DFT results

Task: estimate the DFT (PBE) result for ZrTiO4 (I41/amd) (+0.5% biaxial strain in the (100) plane).
Answer: unit-cell edge length c 6.461 angstrom, D_calc 4.447 g/cm³, mean nearest-neighbour (NN) spacing 1.866 angstrom, shortest Ti nearest-neighbour distance 1.813 angstrom, distance from titanium to the furthest atom in its first coordination sphere 1.817 angstrom and lattice strain Δd/d0 of the (100) planes -0.393 %
In the lab, unstrained ZrTiO4 (orthorhombic, Pbcn) shows a density of 5.15 g/cm³ (theoretical density from unit cell).

Task: estimate the DFT (PBEsol) result for 3C-silicon carbide.
Answer: mean high-frequency relative permittivity 7.041, orientationally averaged refractive index in the long-wavelength limit 2.654 and optical birefringence (extraordinary minus ordinary) 0.000
When it is measured, the electronic permittivity is 6.52 (3C, 300 K) and the refractive index is 2.55 (3C). When SiC (phase not stated) is measured, the size of the birefringence is 0.043 (visible).

Q: What does revPBE give for orthorhombic zinc germanium nitride (-1.5% equibiaxial strain in (001))?
A: The average electron effective mass is 0.19 m0.

Q: What does RPBE give for cubic perovskite SrNbO3 (Pm-3m) (at 5 GPa) (remark: doubtful)?
A: The electronic density of states near the Fermi level (within about 0.2 eV) is 0.248 states/eV per atom.

Q: What does DFT (PBE) give for Al3NP2 (P3m1)?
A: The G_VRH is 48.34 GPa, the Hill Young's modulus EH is 124.4 GPa, the elastic constant C11 is 156.6 GPa, the elastic constant C12 is 64.90 GPa, the elastic constant C13 is 53.84 GPa and the elastic constant C33 is 226.2 GPa.

Task: estimate the PBE+U result for Ba4CrTaO8 (Cmmm).
Answer: formation energy per atom -3.2 eV atom⁻¹

Task: estimate the Tersoff (force field) result for 2H-gallium arsenide.
Answer: G_VRH 39.21 GPa, Hill Young's modulus EH 99.89 GPa and energy difference ΔE with respect to the zincblende phase 0.00 meV atom⁻¹
Experiment gives GaAs (F-43m) a Young's modulus of 116 GPa. Experiment gives GaAs (phase not stated) a shear modulus of 46.6 GPa (isotropic average).

Task: estimate the DFT (PBEsol) result for Mg2CdZn3Te6 (P3m1).
Answer: D_calc 5.049 g/cm³, mean nearest-neighbour (NN) spacing 2.683 angstrom, unit-cell parameter a 4.409 angstrom, unit-cell edge length c 21.93 angstrom and ⟨dNN⟩ (Te site, 4-fold coordination) 2.716 angstrom

Task: estimate the DFT (PBEsol) result for Ti2N2O (Cmc2_1) (+0.75% equibiaxial strain in (010)) (remark: doubtful: the k-points may have missed a band edge, or a crossing of bands).
Answer: average electron effective mass 0.94 m0

Task: estimate the DFT (PBE) result for W2MoSi6 (C222) (-0.5% equibiaxial strain in (001)).
Answer: calculated bandgap 0.0 eV

Q: What does DFT (PBE) give for PbGe2Si3N8 (Pm)?
A: The average electron effective mass is 0.45 m0.

Task: estimate the PET-OMat-S (machine-learned potential) result for L11 NiCu (R-3m) ([0001] axis strained uniaxially by +1.5%).
Answer: energy relative to the unstrained structure 2.115 meV atom⁻¹ and uniaxial stress (tension positive) 4.040 GPa

Task: estimate the DFT (PBE) result for Co3Pt2Cu2 (I4/mmm).
Answer: magnetic moment 0.8 μB per atom

Task: estimate the PET-OMat-S (machine-learned potential) result for ordered HgSe0.5Te0.5 (R3m).
Answer: cell volume per atom 34 Å³/atom

Task: estimate the GW (G₀W₀@PBE) result for magnesium oxide (MgO) (F-43m).
Answer: calculated lowest direct band-gap energy E_dir 5.561 eV
When MgO (rock-salt, Fm-3m) is measured, the band gap is 7.8 eV (approximate).

Q: What does r2SCAN meta-GGA give for ordered GaTe0.5S0.5 (R-3m) (-1% equibiaxial strain in (10-10))?
A: The lattice strain Δd/d0 of the (10-10) planes is 2.653 %.

Q: What does optB86b-vdW give for Rh2As (Fm-3m)?
A: The incompressibility is 204 GPa.

Q: What does DFT (PBEsol) give for HgAl2S4 (P-42m)?
A: The calculated bandgap is 1.4 eV.

Q: What does PBE+D3(BJ) give for ScSbSe2Te (R3m)?
A: The reciprocal of the direction-averaged inverse hole effective mass is 0.780 m0, the G_VRH is 22.35 GPa, the Hill Young's modulus EH is 55.96 GPa, the elastic constant C11 is 82.71 GPa and the elastic constant C12 is 26.92 GPa.

Task: estimate the WC result for ordered Sn0.5Ge0.5S0.25Se0.75 (Pm) (at a pressure of 3 GPa).
Answer: calculated lowest direct band-gap energy E_dir 0.501 eV

Task: estimate the mBJ result for zirconium dioxide (ZrO2) (P4_2/nmc).
Answer: calculated bandgap 5.0 eV
Experiment gives it a band gap of 5.8 eV (tetragonal).

Q: What does PET-OMAD-S (machine-learned potential) give for tetragonal Nb4N3 (-1.6% equibiaxial strain in (001))?
A: The cell volume per atom is 11 Å³/atom.

Task: estimate the GFN1-xTB (tight binding) result for ordered Sn0.25Si0.75C (P-43m) ([111] axis strained uniaxially by -3.6%).
Answer: cell volume per atom 11 Å³/atom

Task: estimate the DFT (PBE) result for L12 Fe3Ni (Pm-3m).
Answer: unit-cell parameter a 3.594 angstrom, D_calc 8.089 g/cm³ and mean nearest-neighbour (NN) spacing 2.542 angstrom